Simulation summary

crystal; space group; system; method; remark; result
tetragonal In2Rh; P4/mmm, No. 123; -; DFT-HSE06; -; "density of states within about 0.2 eV of the Fermi energy 0.384 states/eV per atom; mean Fermi speed 9.074 10⁵ m/s; Voigt–Reuss–Hill shear modulus 48.28 GPa; VRH Young's modulus 126.2 GPa; C11 193.1 GPa; C12 38.46 GPa"
hexagonal NbZrSiC; P-6m2, No. 187; fixed ZrNbAlC cell; DFT (LDA); -; density of states within about 0.2 eV of the Fermi energy 0.491 states/eV per atom
hexagonal Zn5Au; P-62m, No. 189; -; HISS+SOC; -; density of states within about 0.2 eV of the Fermi energy 0.130 states/eV per atom
Zr2Zn3Ge; Pmm2; -; DFT-r2SCAN; -; density of states within about 0.2 eV of the Fermi energy 0.402 states/eV per atom
tetragonal Zn2Cu4Y; I4/mmm, No. 139; (001) plane strained biaxially by +0.75%; DFT-r2SCAN; -; "density of states within about 0.2 eV of the Fermi energy 0.450 states/eV per atom; strain energy per atom 1.161 meV atom⁻¹; average in-plane stress (σ_xx + σ_yy)/2 (tensile > 0) 1.697 GPa"
TiNb2Al2; P4/mbm; on the lattice of TiMo2Al2; mBEEF; -; density of states within about 0.2 eV of the Fermi energy 0.704 states/eV per atom
NbP2; Immm; -; WC; -; density of states within about 0.2 eV of the Fermi energy 0.144 states/eV per atom
Ba3Y; P4/mmm; -; DFT-PBEsol; -; "density of states within about 0.2 eV of the Fermi energy 1.403 states/eV per atom; direction-averaged Drude plasma frequency 2.533 eV; basal-plane Drude plasma energy ħω_p 2.535 eV; ħω_p,c 2.530 eV; direction-averaged resistivity scaling figure of merit (ρ_0λ) 23.42 10⁻¹⁶ Ω m²; basal-plane ρλ 24.91 10⁻¹⁶ Ω m²"
tetragonal CoP; I41md, No. 109; -; LDA (VWN); -; "density of states within about 0.2 eV of the Fermi energy 0.838 states/eV per atom; mean Fermi speed 2.799 10⁵ m/s"
ZnCdO2; P4/mmm; -; r2SCAN+D4; -; density of states within about 0.2 eV of the Fermi energy 0.052 states/eV per atom
tetragonal CuRu2; I4/mmm, No. 139; -; r2SCAN-L; -; "density of states within about 0.2 eV of the Fermi energy 0.759 states/eV per atom; mean Fermi speed 4.938 10⁵ m/s"
BaNi2Si; Pmmn; -; SOGGA; -; density of states within about 0.2 eV of the Fermi energy 0.469 states/eV per atom
rhombohedral CuLaO3; -; (10-10) plane strained biaxially by -0.5%; SCAN; -; density of states within about 0.2 eV of the Fermi energy 0.256 states/eV per atom
rhombohedral YCaB2O6; R-3, No. 148; -; DFT-r2SCAN; doubtful: the average over energy may be far from the value at the Fermi level itself, and can even change the other way; density of states within about 0.2 eV of the Fermi energy 0.705 states/eV per atom
hexagonal Au5Rb; P6/mmm, No. 191; -; BEEF-vdW; -; density of states within about 0.2 eV of the Fermi energy 0.240 states/eV per atom
orthorhombic CrVB2; Amm2, No. 38; P = 10 GPa; r2SCAN+rVV10; -; "density of states within about 0.2 eV of the Fermi energy 0.497 states/eV per atom; mean Fermi speed 3.812 10⁵ m/s"
trigonal Nb2TaSi2C5; P3m1, No. 156; -; HSEsol; -; density of states within about 0.2 eV of the Fermi energy 0.194 states/eV per atom
orthorhombic CuAgRuTa; Pmmm, No. 47; -; AM05; -; "density of states within about 0.2 eV of the Fermi energy 0.728 states/eV per atom; mean Fermi speed 3.358 10⁵ m/s"
Ti2As; P-62m; -; BEEF-vdW; doubtful: the average over energy may be far from the value at the Fermi level itself, and can even change the other way; density of states within about 0.2 eV of the Fermi energy 1.222 states/eV per atom
hexagonal Al3Cu2La; P6/mmm, No. 191; -; WC; -; density of states within about 0.2 eV of the Fermi energy 0.313 states/eV per atom
Pd2PtAg; P4/mmm; -; r2SCAN+rVV10; -; "density of states within about 0.2 eV of the Fermi energy 1.341 states/eV per atom; mean Fermi speed 2.681 10⁵ m/s"
SrPtSb-type PtBaAs; -; -; DFT-PBEsol; -; "density of states within about 0.2 eV of the Fermi energy 0.723 states/eV per atom; mean Fermi speed 4.068 10⁵ m/s"
tetragonal AlPtCa; P4/nmm, No. 129; -; r2SCAN+SOC; -; density of states within about 0.2 eV of the Fermi energy 0.492 states/eV per atom
Ga3Al2N4P; R3m; -0.5% biaxial strain in the (10-10) plane; r2SCAN+D3(BJ); -; "density of states within about 0.2 eV of the Fermi energy 0.064 states/eV per atom; strain energy per atom 0.635 meV atom⁻¹; average in-plane stress (σ_xx + σ_yy)/2 (tensile > 0) -1.679 GPa"